DFT results

half-Heusler TiPtSn (light: 638, lifetime: 1, gap: G0W0, bands: semilocal) was studied in AMSET (on r2SCAN's bands), where its electron mobility μ<sub>n</sub> in the solar cell equals 97.0 cm2/V·s and its hole mobility (μ<sub>h</sub>) of the cell's absorber equals 49.3 cm2/V·s.
Within AMSET (on r2SCAN's bands), MgSiAsP [I212121] is found to have an electron mobility μ<sub>n</sub> in the solar cell of 403.7 cm2/V·s and a hole mobility (μ<sub>h</sub>) of the cell's absorber of 257.9 cm2/V·s.